H-covered Si(001)-2×1, neutral Sn atom on Si's site, 2.36 nm² cell / HSE06-D3(BJ)//r2SCAN+rVV10 (remark: its k-points omit Γ, so the gap may be too wide) / calculated gap of the thin slab with its surface states (with Sn in the fourth atomic layer (between the dimer rows)): 1.78 eV / highest occupied level of the slab (with Sn in the fourth atomic layer (between the dimer rows), relative to vacuum): -5.24 eV / lowest unoccupied level of the slab (with Sn in the fourth atomic layer (between the dimer rows), relative to vacuum): -3.47 eV / calculated gap of the thin slab with its surface states (with Sn in the fourth atomic layer (under a dimer row)): 1.77 eV / highest occupied level of the slab (with Sn in the fourth atomic layer (under a dimer row), relative to vacuum): -5.24 eV / lowest unoccupied level of the slab (with Sn in the fourth atomic layer (under a dimer row), relative to vacuum): -3.47 eV
amorphous InGaZnO4 of low density (4.75 g/cm³), Zn atom (bonded to 3 O; 3.61 Å from the defect) at an O vacancy holding one H (charge +1; as H on metal; the missing O was bonded to 2 In and 1 Ga; nearest metals Ga at 1.9 Å, In at 2.4 Å, In at 2.9 Å, Zn at 3.3 Å and Zn at 4.0 Å) / DFT-r2SCAN (remark: not checked against measurements; a learned potential made the glass; without the cell's charged background, about 0.2 eV higher per unit of positive charge; with the core hole its sign may differ) / initial-state Zn 1s binding energy relative to the average for zinc in the defect-free film: 0.56 eV / defect-induced initial-state shift in the Zn 1s binding energy of the same atom: -0.01 eV
coincidence interface of Ir(111) with Ti(0001), coincidence lattice with 16:13 surface cells, θ = 13.9°, ε(Ti) = 2.7%, 2.7% / r2SCAN+rVV10 (remark: not checked against measurements; an idealized interface; the interface's composition is only metastable) / cleavage work within the iridium, leaving the interfacial iridium layer attached: 4.31 J/m2
the gas-phase reaction SiEtF3 → SiHF3 + C2H4 / ωB97M(2)//PBE0-D3(BJ) (remark: not checked against measurements) / reaction enthalpy at 298 K: 143.8 kJ/mol